Calculated properties

At the RPBE-D3//r2SCAN+rVV10 level, MeOH adsorbed on fluorinated hexagonal La2O3(0001), with 15.0 F per nm² (not dissociated, surface concentration 0.83E14 cm-2) (remark: not checked against measurements; one of several forms of this termination; the surface is metastable, as it has a lower form; a bond of the surface opens) shows an adsorption energy E$_{ads}$ (negative = exothermic) of -0.74 eV.

According to optB88-vdW//rev-vdW-DF2, Ir(hfac)(CO)2 adsorbed on Ir(111) precovered with 4.3 C2H5 per nm² (1.61 nm² cell, hfac: hexafluoroacetylacetonate) (remark: the same calculation in rev-vdW-DF2 missed its lab check on clean surfaces) has an E$_{ads}$ (negative if bound) of -1.85 eV and a change in adsorbate binding energy from the clean surface (positive = weakened, negative = strengthened) of 1.00 eV.

According to optB88-vdW//rev-vdW-DF2, SiHI$_3$ adsorbate on delta-Ni$_2$Si(100) indexed with b < a < c, Ni termination, precovered with PF$_3$ at 2.9 nm⁻² (supercell area of 1.05 nm²) (remark: the same calculation in rev-vdW-DF2 missed its lab check on clean surfaces; the layer rearranges into a higher form than its reference, and a lower one may exist; an adsorbate has partly split; an adsorbed state may be short-lived) has an E$_{ads}$ (negative if bound) of -2.37 eV.

According to RPBE-D3//r2SCAN+rVV10, Cl$_2$* on rutile SnO$_2$(110) fluorinated with 4.7 on-top and 4.7 bridging F per nm² (not dissociated, surface concentration 0.78E14 cm-2) (remark: not checked against measurements; the gap nearly closes, so it's sensitive to the cell and method; depends on the slab's thickness) has an adsorption energy E$_{ads}$ (negative = exothermic) of -0.24 eV.

According to rev-vdW-DF2, N$_2$O on (0001)-oriented ruthenium with a preadsorbed MeCp density of 1.9 × 10¹⁴ cm⁻² (supercell area of 1.59 nm²) (remark: this method missed its lab check on clean surfaces) has an E$_{ads}$ (negative if bound) of -1.40 eV.

At the rev-vdW-DF2//r2SCAN+rVV10 level, hexafluorobutadiene adsorbed on bare GaN(10-10) (not dissociated, surface concentration 1.01E14 cm-2) (remark: not checked against measurements) shows an adsorption energy E$_{ads}$ (negative = exothermic) of -3.06 eV.

According to r2SCAN+rVV10//rev-vdW-DF2, Si$_3$H$_8$ adsorbed on the silicon-terminated (112) face of tetragonal WSi$_2$ already covered with 6.4 bromine atoms per square nanometer (supercell area of 1.24 nm²) (remark: the same calculation in rev-vdW-DF2 missed its lab check on clean surfaces; the surface itself rearranges; the layer has a lower arrangement that the search missed) has an E$_{ads}$ (negative if bound) of -0.44 eV and a change in adsorbate binding energy from the clean surface (positive = weakened, negative = strengthened) of 0.08 eV.

At the r2SCAN+rVV10//rev-vdW-DF2 level, SiH$_2$Cl$_2$ on N(CH$_3$)$_2$-covered, Si-terminated NbSi$_2$(10$\bar{1}$2) (N(CH$_3$)$_2$ coverage 3.9 nm⁻²) (supercell area of 1.53 nm²) (remark: the same calculation in rev-vdW-DF2 missed its lab check on clean surfaces; an adsorbed state may be short-lived; it may split as it lands) shows an E$_{ads}$ (negative if bound) of -0.38 eV.

According to optB88-vdW//rev-vdW-DF2, CoCp(CO)2 adsorbed on Si-terminated CoSi2(111) precovered with 6.1 Co per nm² (1.49 nm² cell) (remark: the same calculation in rev-vdW-DF2 missed its lab check on clean surfaces; an adsorbed state may be short-lived; it may split as it lands) has an E$_{ads}$ (negative if bound) of -3.04 eV and a change in adsorbate binding energy from the clean surface (positive = weakened, negative = strengthened) of -1.72 eV.

At the r2SCAN+rVV10 level, Ta(NtBu)(NEt2)3 adsorbed on bare β-Ga2O3(010) (coverage 0.49 per nm², intact) (remark: not checked against measurements; the surface is metastable, as it has a lower form) shows an adsorption energy E$_{ads}$ (negative = exothermic) of -4.09 eV.

According to RPBE//rev-vdW-DF2, SiH$_2$I$_2$ on CH$_3$O-covered, Si-terminated TaSi$_2$(10$\bar{1}$2) (CH$_3$O coverage 7.9 nm⁻²) (supercell area of 1.53 nm²) (remark: the same calculation in rev-vdW-DF2 missed its lab check on clean surfaces; the surface itself rearranges; the layer rearranges into a lower form than its reference; an adsorbed state may be short-lived; it may split as it lands; the layer has a lower arrangement that the search missed; the search may have missed a lower arrangement of the layer; may include a further rebuilding of the surface) has an E$_{ads}$ (negative if bound) of 0.22 eV.

According to r2SCAN+rVV10//rev-vdW-DF2, N$_2$(ads) on Rh(111) precovered with cyclopentadienyl (Cp) groups at 1.9 per nm² (supercell area of 1.57 nm²) (remark: the same calculation in rev-vdW-DF2 missed its lab check on clean surfaces; the slab's lower magnetic state isn't used) has an E$_{ads}$ (negative if bound) of -0.72 eV.

At the r2SCAN+rVV10 level, CF4 adsorbed on bare wurtzite ZnO(10-10) (coverage 0.75 per nm², intact) (remark: not checked against measurements) shows an adsorption energy E$_{ads}$ (negative = exothermic) of -0.34 eV.

According to r2SCAN+rVV10, atomic N adsorbed on hydroxylated tetragonal SrTiO3(001), SrO-ended, with 3.3 OH that bridge two Sr and 3.3 lattice OH per nm² (0.83/nm² coverage) (remark: not checked against measurements; the real surface's reconstruction is left out; the surface is metastable, as it has a lower form; a bond of the surface opens) has an adsorption energy E$_{ads}$ (negative = exothermic) of -1.79 eV and an E(adsorbate/surface) − E(surface) − ½E(N$_2$) of 3.01 eV.

At the HSE06-D3//r2SCAN+rVV10 level, MeOH adsorbed on bare amorphous HfO2 (coverage 0.84 per nm², intact) (remark: not checked against measurements; one small patch, and a learned potential made the glass; at best metastable, as a reacted form is lower in r2SCAN+rVV10) shows an adsorption energy E$_{ads}$ (negative = exothermic) of -1.77 eV.

At the RPBE//rev-vdW-DF2 level, TaCp(CO)4 adsorbed on N-terminated ε-TaN(10-11) (remark: the same calculation in rev-vdW-DF2 missed its lab check) shows an E$_{ads}$ (negative if bound) of -1.18 eV and a formation energy taking Ta(s), CH$_4$(g), H$_2$O(g) and H$_2$(g) as the reference states of 12.82 eV.

According to r2SCAN+rVV10, SiMe3(NHSiMe3) adsorbed on bare bixbyite Y2O3(111) (coverage 0.52 per nm², intact) (remark: not checked against measurements) has an adsorption energy E$_{ads}$ (negative = exothermic) of -1.58 eV.

At the HSE06-D3//r2SCAN+rVV10 level, Mo(CO)₆* on rutile TiO₂(110) fluorinated with 5.2 on-top and 5.2 bridging F per nm² (molecularly adsorbed at 0.87 per nm²) (remark: not checked against measurements; the gap nearly closes, so it's sensitive to the cell and method; depends on the slab's thickness; the surface is metastable, as it has a lower form) shows an adsorption energy E$_{ads}$ (negative = exothermic) of -0.59 eV.

At the HSE06-D3//r2SCAN+rVV10 level, MoCl$_5$ adsorbed on bare bixbyite-structured In$_2$O$_3$(111) (not dissociated, surface concentration 0.56E14 cm-2) (remark: not checked against measurements; partly dissociated, with a bond stretched by over 18%; at best metastable, as a reacted form is lower in r2SCAN+rVV10; a bond of the surface opens) shows an adsorption energy E$_{ads}$ (negative = exothermic) of -3.43 eV.

At the r2SCAN+rVV10 level, PH3 adsorbed on amorphous Si3N4 with 4.3 F and 4.3 NH per nm² (coverage 0.86 per nm², intact) (remark: not checked against measurements; one small patch, and a learned potential made the glass; the surface is metastable, as it has a lower form) shows an adsorption energy E$_{ads}$ (negative = exothermic) of -0.35 eV.

According to RPBE//rev-vdW-DF2, SiCl$_3$CH$_3$ adsorbed on the (131) surface of C54-phase TiSi$_2$ with mixed Si/Ti termination (lattice parameters a < b < c) (remark: the same calculation in rev-vdW-DF2 missed its lab check) has an E$_{ads}$ (negative if bound) of 0.03 eV and an E$_f$ (vs. CH$_4$(g), SiH$_4$(g), HCl(g), H$_2$(g)) of -1.93 eV.

According to optB88-vdW//rev-vdW-DF2, Sc(acac)3 adsorbed on Al/Sc-terminated Al3Sc(111) precovered with 3.4 C2H5 per nm² (2.03 nm² cell, acac: acetylacetonate) (remark: the same calculation in rev-vdW-DF2 missed its lab check on clean surfaces; the layer rearranges into a higher form than its reference, and a lower one may exist) has an E$_{ads}$ (negative if bound) of -1.90 eV and a change in adsorbate binding energy from the clean surface (positive = weakened, negative = strengthened) of 1.24 eV.

According to rev-vdW-DF2, adsorbed SiI$_4$ on Si/Ti-terminated Ti$_5$Si$_3$(0001) (remark: this method missed its lab check; the program warned about an electronic state; some starts fell apart, so it may be short-lived) has an E$_{ads}$ (negative if bound) of -2.30 eV and an E$_{form}$ (ref. HI(g), SiH$_4$(g), H$_2$(g)) of -4.97 eV.

At the RPBE-D3//r2SCAN+rVV10 level, SiH3(NMe2) adsorbed on hydroxylated monoclinic ZrO2(001), with 7.5 bridging OH per nm² (coverage 0.93 per nm², intact) (remark: not checked against measurements; at best metastable, as a reacted form is lower in r2SCAN+rVV10) shows an adsorption energy E$_{ads}$ (negative = exothermic) of -0.55 eV.

According to r2SCAN+rVV10//rev-vdW-DF2, HCl on Si-terminated IrSi(011) (cell axes b < a < c) pre-covered with 8.9 Cl/nm² (supercell area of 1.57 nm²) (remark: the same calculation in rev-vdW-DF2 missed its lab check on clean surfaces) has an E$_{ads}$ (negative if bound) of -0.19 eV and a change in adsorbate binding energy from the clean surface (positive = weakened, negative = strengthened) of 0.20 eV.

At the RPBE-D3//r2SCAN+rVV10 level, GaMe3 adsorbed on bare NiO(100) (coverage 0.73 per nm², intact) (remark: not checked against measurements; no Hubbard U) shows an adsorption energy E$_{ads}$ (negative = exothermic) of -1.28 eV.

According to rev-vdW-DF2, WCl$_5$ on an otherwise clean Cu(100) surface (not dissociated, surface concentration 0.99E14 cm-2) (remark: the same calculation in r2SCAN+rVV10 missed its lab check) has an adsorption energy E$_{ads}$ (negative = exothermic) of -2.54 eV.

At the rev-vdW-DF2//r2SCAN+rVV10 level, SiH2(NEt2)2 adsorbed on bare Cu2O(111) (not dissociated, surface concentration 0.81E14 cm-2) (remark: not checked against measurements; at best metastable, as a reacted form is lower in r2SCAN+rVV10) shows an adsorption energy E$_{ads}$ (negative = exothermic) of -1.45 eV.

According to r2SCAN+rVV10, Hf(NEtMe)4 adsorbed on bare MgO(100) (coverage 0.71 per nm², intact) (remark: not checked against measurements) has an adsorption energy E$_{ads}$ (negative = exothermic) of -1.77 eV.

At the optB88-vdW//rev-vdW-DF2 level, Ru(dmbd)(CO)3 adsorbed on Al-terminated RuAl(100) precovered with 6.2 CH3 per nm² (1.61 nm² cell, dmbd: 2,3-dimethylbutadiene) (remark: the same calculation in rev-vdW-DF2 missed its lab check on clean surfaces) shows an E$_{ads}$ (negative if bound) of -0.87 eV.

According to rev-vdW-DF2, AlI$_3$ on the (101) face of Al/Cu-terminated θ-CuAl$_2$ (remark: this method missed its lab check) has an E$_{ads}$ (negative if bound) of -1.94 eV and a ΔE$_f$ (vs. Al(s), HI(g), H$_2$(g)) of -4.66 eV.

At the r2SCAN+rVV10//rev-vdW-DF2 level, the Rh(CH$_2$CHCH$_2$)(CO)$_2$ adsorbate on the RhAl(110) slab with mixed Al–Rh termination and a pre-existing adlayer of 2.0 CH$_3$CH(CH$_2$)CH$_3$ units per nm² (supercell area of 1.01 nm²) (remark: the same calculation in rev-vdW-DF2 missed its lab check on clean surfaces; the layer rearranges into a higher form than its reference, and a lower one may exist) shows an E$_{ads}$ (negative if bound) of -3.53 eV and a change in adsorbate binding energy from the clean surface (positive = weakened, negative = strengthened) of -0.20 eV.